{"compound": "TiHfPTe2", "system": "2D form", "method": "RPBE", "electronic DOS in a window of about ±0.2 eV centered on the Fermi energy [states/eV per atom]": 0.434}
{"compound": "TiTa2Nb2Ru5", "space_group": "P4/mmm", "system": "at 2.5 GPa", "method": "LDA", "electronic DOS in a window of about ±0.2 eV centered on the Fermi energy [states/eV per atom]": 0.898}